Formula & Space group & Method & Result \\
\hline
tetragonal ZnGa4Al4 & I4/mmm & r²SCAN & Al 3p orbital occupancy per atom 2.0; centre of gravity of the occupied Al 3p states with respect to the Fermi energy -4.82 eV \\
cubic Fe4RhPt & F-43m & r²SCAN & Fe 3d orbital occupancy per atom 6.7; centre of gravity of the occupied Fe 3d states with respect to the Fermi energy -2.65 eV; Rh 4d orbital occupancy per atom 8.4; centre of gravity of the occupied Rh 4d states with respect to the Fermi energy -2.29 eV; Pt 5d orbital occupancy per atom 9.0; centre of gravity of the occupied Pt 5d states with respect to the Fermi energy -3.42 eV \\
monoclinic C8H24N7Ta & C2/m & r²SCAN+rVV10 & Ta 5d orbital occupancy per atom 2.9; mean energy of the filled tantalum 5d states measured from the valence band edge -3.72 eV; C 2p orbital occupancy per atom 3.1; mean energy of the filled carbon 2p states measured from the valence band edge -5.80 eV; N 2p orbital occupancy per atom 3.5; mean energy of the filled nitrogen 2p states measured from the valence band edge -4.56 eV \\
orthorhombic ScRhIrZn & Pmmm & r²SCAN & Sc 3d orbital occupancy per atom 1.9; centre of gravity of the occupied Sc 3d states with respect to the Fermi energy -2.83 eV; Rh 4d orbital occupancy per atom 8.5; centre of gravity of the occupied Rh 4d states with respect to the Fermi energy -2.29 eV; Ir 5d orbital occupancy per atom 8.3; centre of gravity of the occupied Ir 5d states with respect to the Fermi energy -2.52 eV \\
trigonal SrCaAg2P2 & P-3m1 & r²SCAN & Ag 4d orbital occupancy per atom 9.8; mean energy of the filled silver 4d states measured from the valence band edge -5.73 eV; P 3p orbital occupancy per atom 4.7; mean energy of the filled phosphorus 3p states measured from the valence band edge -3.08 eV \\
SmFe3(BO3)4 & R32 & r²SCAN+U & O 2p orbital occupancy per atom 5.0; mean energy of the filled oxygen 2p states measured from the valence band edge -3.18 eV \\
L21 ScCo2Sn & - & r²SCAN & Sc 3d orbital occupancy per atom 2.1; centre of gravity of the occupied Sc 3d states with respect to the Fermi energy -2.26 eV; Co 3d orbital occupancy per atom 7.9; centre of gravity of the occupied Co 3d states with respect to the Fermi energy -2.04 eV; Sn 5s orbital occupancy per atom 1.3; centre of gravity of the occupied Sn 5s states with respect to the Fermi energy -8.65 eV \\
orthorhombic Nb2Rh5Si & Pbam & r²SCAN & Nb 4d orbital occupancy per atom 4.0; centre of gravity of the occupied Nb 4d states with respect to the Fermi energy -4.02 eV; Rh 4d orbital occupancy per atom 8.3; centre of gravity of the occupied Rh 4d states with respect to the Fermi energy -3.67 eV; Si 3p orbital occupancy per atom 2.8; centre of gravity of the occupied Si 3p states with respect to the Fermi energy -5.07 eV \\
hexagonal LaPtZn & P-6m2 & r²SCAN & Zn 3d orbital occupancy per atom 9.9; centre of gravity of the occupied Zn 3d states with respect to the Fermi energy -7.45 eV \\
La2O2(CO3) & Ama2 & r²SCAN & La 5d orbital occupancy per atom 1.1; mean energy of the filled lanthanum 5d states measured from the valence band edge -1.95 eV; La 4f orbital occupancy per atom 0.2; mean energy of the filled lanthanum 4f states measured from the valence band edge -1.04 eV; C 2p orbital occupancy per atom 1.4; mean energy of the filled carbon 2p states measured from the valence band edge -6.09 eV \\
monoclinic CsAlP2SeS6 & C2 & r²SCAN+rVV10 & S 3p orbital occupancy per atom 4.6; mean energy of the filled sulfur 3p states measured from the valence band edge -2.22 eV \\
tetragonal K2VPN4 & I-4 & r²SCAN & N 2p orbital occupancy per atom 4.3; mean energy of the filled nitrogen 2p states measured from the valence band edge -3.24 eV \\
orthorhombic Y3Ga2Sn2 & Immm & r²SCAN & Sn 5s orbital occupancy per atom 1.2; centre of gravity of the occupied Sn 5s states with respect to the Fermi energy -7.88 eV; Sn 5p orbital occupancy per atom 2.9; centre of gravity of the occupied Sn 5p states with respect to the Fermi energy -2.65 eV \\
LuOs3B2 & P6/mmm & r²SCAN & B 2p orbital occupancy per atom 2.5; centre of gravity of the occupied B 2p states with respect to the Fermi energy -4.74 eV \\
monoclinic Na2UHf2Te6 & C2/m & r²SCAN+rVV10 & Te 5p orbital occupancy per atom 4.6; centre of gravity of the occupied Te 5p states with respect to the Fermi energy -3.43 eV \\
monoclinic NiIrS4 & P21/c & r²SCAN & Ni 3d orbital occupancy per atom 8.5; centre of gravity of the occupied Ni 3d states with respect to the Fermi energy -3.28 eV; Ir 5d orbital occupancy per atom 7.5; centre of gravity of the occupied Ir 5d states with respect to the Fermi energy -4.27 eV; S 3p orbital occupancy per atom 4.3; centre of gravity of the occupied S 3p states with respect to the Fermi energy -5.29 eV \\
trigonal Cs3LiMg2Br8 & P-3m1 & r²SCAN+rVV10 & Cs 5p orbital occupancy per atom 6.0; mean energy of the filled cesium 5p states measured from the valence band edge -6.38 eV; Br 4p orbital occupancy per atom 5.8; mean energy of the filled bromine 4p states measured from the valence band edge -0.96 eV \\
monoclinic Y3Au4Al2 & C2/m & r²SCAN & Y 4d orbital occupancy per atom 2.1; centre of gravity of the occupied Y 4d states with respect to the Fermi energy -2.62 eV; Au 5d orbital occupancy per atom 9.6; centre of gravity of the occupied Au 5d states with respect to the Fermi energy -5.21 eV; Al 3p orbital occupancy per atom 2.6; centre of gravity of the occupied Al 3p states with respect to the Fermi energy -2.84 eV \\
rhombohedral Y4MgRuCu2 & R-3m & r²SCAN & Y 4d orbital occupancy per atom 2.2; centre of gravity of the occupied Y 4d states with respect to the Fermi energy -1.74 eV; Ru 4d orbital occupancy per atom 7.6; centre of gravity of the occupied Ru 4d states with respect to the Fermi energy -1.75 eV; Cu 3d orbital occupancy per atom 9.7; centre of gravity of the occupied Cu 3d states with respect to the Fermi energy -2.96 eV \\
monoclinic C14H14Cl2N2O4Zn & C2/c & r²SCAN+rVV10 & C 2p orbital occupancy per atom 2.7; mean energy of the filled carbon 2p states measured from the valence band edge -4.68 eV; O 2p orbital occupancy per atom 4.7; mean energy of the filled oxygen 2p states measured from the valence band edge -3.80 eV; Cl 3p orbital occupancy per atom 5.7; mean energy of the filled chlorine 3p states measured from the valence band edge -1.92 eV \\
PuIn3 & Pm-3m & r²SCAN & In 5p orbital occupancy per atom 1.7; centre of gravity of the occupied In 5p states with respect to the Fermi energy -2.68 eV \\
orthorhombic FePd6Al & Cmmm & r²SCAN & Fe 3d orbital occupancy per atom 6.3; centre of gravity of the occupied Fe 3d states with respect to the Fermi energy -4.02 eV; Pd 4d orbital occupancy per atom 9.3; centre of gravity of the occupied Pd 4d states with respect to the Fermi energy -2.83 eV; Al 3p orbital occupancy per atom 2.0; centre of gravity of the occupied Al 3p states with respect to the Fermi energy -3.85 eV \\
hexagonal La7Pt5In6Ge3 & P-6 & r²SCAN & Ge 4p orbital occupancy per atom 2.9; centre of gravity of the occupied Ge 4p states with respect to the Fermi energy -2.39 eV \\
Zr4Ni3As8 & P-4m2 & r²SCAN & As 4p orbital occupancy per atom 3.6; centre of gravity of the occupied As 4p states with respect to the Fermi energy -4.16 eV \\
cubic Sc11Fe4 & Fm-3m & r²SCAN & Sc 3d orbital occupancy per atom 1.9; centre of gravity of the occupied Sc 3d states with respect to the Fermi energy -1.16 eV; Fe 3d orbital occupancy per atom 6.8; centre of gravity of the occupied Fe 3d states with respect to the Fermi energy -1.95 eV \\
rhombohedral NiCu4 & R-3m & r²SCAN & Ni 3d orbital occupancy per atom 8.9; centre of gravity of the occupied Ni 3d states with respect to the Fermi energy -1.73 eV; Cu 3d orbital occupancy per atom 9.8; centre of gravity of the occupied Cu 3d states with respect to the Fermi energy -3.03 eV \\
Mn8O13F3 & Pm & r²SCAN+U & Mn 3d orbital occupancy per atom 4.8; mean energy of the filled manganese 3d states measured from the valence band edge -4.55 eV; O 2p orbital occupancy per atom 5.0; mean energy of the filled oxygen 2p states measured from the valence band edge -3.75 eV; F 2p orbital occupancy per atom 5.6; mean energy of the filled fluorine 2p states measured from the valence band edge -5.60 eV \\
monoclinic La2IrPd & P21/m & r²SCAN & La 5d orbital occupancy per atom 2.1; centre of gravity of the occupied La 5d states with respect to the Fermi energy -2.47 eV; La 4f orbital occupancy per atom 0.2; centre of gravity of the occupied La 4f states with respect to the Fermi energy -2.12 eV; Ir 5d orbital occupancy per atom 8.1; centre of gravity of the occupied Ir 5d states with respect to the Fermi energy -2.36 eV \\
tetragonal CeAgNSe & P4/nmm & r²SCAN & Ag 4d orbital occupancy per atom 9.8; mean energy of the filled silver 4d states measured from the valence band edge -4.14 eV; Ce 5d orbital occupancy per atom 1.8; mean energy of the filled cerium 5d states measured from the valence band edge -2.95 eV; Ce 4f orbital occupancy per atom 1.0; mean energy of the filled cerium 4f states measured from the valence band edge -1.45 eV \\
rhombohedral Mg12Ga6Al & R-3 & r²SCAN & Ga 4s orbital occupancy per atom 1.6; centre of gravity of the occupied Ga 4s states with respect to the Fermi energy -5.90 eV; Ga 4p orbital occupancy per atom 2.9; centre of gravity of the occupied Ga 4p states with respect to the Fermi energy -2.92 eV; Al 3p orbital occupancy per atom 3.5; centre of gravity of the occupied Al 3p states with respect to the Fermi energy -2.52 eV \\
Fe3Co4Rh & P4/mmm & r²SCAN & Fe 3d orbital occupancy per atom 6.6; centre of gravity of the occupied Fe 3d states with respect to the Fermi energy -3.37 eV; Co 3d orbital occupancy per atom 7.7; centre of gravity of the occupied Co 3d states with respect to the Fermi energy -2.94 eV; Rh 4d orbital occupancy per atom 8.4; centre of gravity of the occupied Rh 4d states with respect to the Fermi energy -3.42 eV \\
orthorhombic K2NaInSb2 & Cmce & r²SCAN+rVV10 & K 3p orbital occupancy per atom 6.0; mean energy of the filled potassium 3p states measured from the valence band edge -14.69 eV; In 5s orbital occupancy per atom 1.2; mean energy of the filled indium 5s states measured from the valence band edge -5.49 eV; In 5p orbital occupancy per atom 2.0; Sb 5s orbital occupancy per atom 1.6 \\